First-principles data

formula, space group, functional, result
SrCaTiO4, "I4mm, No. 107", r2SCAN meta-GGA, mean net atomic charge of Sr from Bader analysis 1.59 e; mean net atomic charge of Ca from Bader analysis 1.60 e; mean net atomic charge of Ti from Bader analysis 2.32 e; mean net atomic charge of O from Bader analysis -1.38 e
MgAl2GeO6, C2/c, r2SCAN meta-GGA, mean net atomic charge of Mg from Bader analysis 1.78 e; mean net atomic charge of Al from Bader analysis 2.58 e; mean net atomic charge of Ge from Bader analysis 2.45 e; mean net atomic charge of O from Bader analysis -1.56 e
Mg2Ag2In, "C2/c, No. 15", r2SCAN meta-GGA, mean net atomic charge of Mg from Bader analysis 1.52 e; mean net atomic charge of Ag from Bader analysis -1.08 e; mean net atomic charge of In from Bader analysis -0.87 e
Sr6In5Sn, Cmmm, r2SCAN meta-GGA, mean net atomic charge of Sr from Bader analysis 1.28 e; mean net atomic charge of In from Bader analysis -1.20 e; mean net atomic charge of Sn from Bader analysis -1.70 e